Calculated properties

When Zr2TiSnS2Se6 (Cm) (1 + 1 superlattice) is calculated with rVV10, the volume is 25.0 Å3/atom.

When Fe4PtNi (P6/mmm) is calculated with GGA-PBEsol (remark: doubtful), the E_MAE (easy axis > 0) is -0.418 meV atom⁻¹ and the MAE per unit volume (positive for easy-axis anisotropy) is -5.859 MJ/m³.

Measurements on Au (Fm-3m) find a Poisson's ratio of 0.42 (hard drawn) and a longitudinal speed of sound of 3240 m/s, or 3.24 km/s (293 K, hard drawn). Measurements on Au (fcc, Fm-3m) find a Debye temperature of 165 K. Measurements on Au (phase not stated) find a transverse speed of sound of 1200 m/s (from measured elastic properties). When hcp Au (P6₃/mmc, No. 194) is calculated with SevenNet-l3i5 (machine-learned potential), the second-order elastic constant C44 is 12.63 GPa, the Poisson's ratio from the Hill-averaged bulk and shear moduli is 0.444, the longitudinal wave speed cL in a polycrystal is 2.954 km s⁻¹, the vt (polycrystal) is 0.942 km s⁻¹ and the elastic Debye temperature θD is 121.4 K.

We ran PET-OMat-S (machine-learned potential) on Al₂Ag₄SrBa (Amm2, No. 38) (1 + 1 superlattice) and found that its E_form is -0.23 eV/atom.

When FePd2Ag (P4/mmm) is calculated with PBEsol+DMFT, the largest local d moment surviving at long times in the paramagnet is 2.844 μB and the maximum equal-time d-shell moment is 2.978 μB.

We ran GGA-PBEsol on Ti₂SiGe (Pmc2₁, No. 26) (1 + 1 superlattice) and found that its volume is 15.1 Å3/atom.

We ran r²SCAN on TiZrHf₂C₂Si₂ (Pm, No. 6) (1 + 1 superlattice) and found that its E_form is -0.88 eV/atom.

When AgCuAs₂S₂ (P2₁/c, No. 14) (2 + 2 superlattice) is calculated with PET-OMAD-S (machine-learned potential), the E_form is -0.11 eV/atom.

When GeS2 (phase not stated) is measured, the formation enthalpy is -125.4 kJ/mol (298 K). When GeS₂ (I4̄2d, No. 122) is calculated with PET-OMat-S (machine-learned potential), the E_form is -0.33 eV/atom.

When InSc₃Se₃S₃ (R3, No. 146) (1 + 1 superlattice) is calculated with MGGAC, the calculated bandgap energy is 1.87 eV.

We ran MACE-MPA-0 (machine-learned potential) on Sn₂Ru (I4/mcm, No. 140) and found that its E_form is -0.16 eV/atom.

We ran HSE on Co₂Ti₂SiGe (P2₁/m, No. 11) (2 + 2 superlattice) and found that its near-Fermi-level density of states (DOS, window half-width ≈ 0.4 eV) is 0.465 states/eV per atom.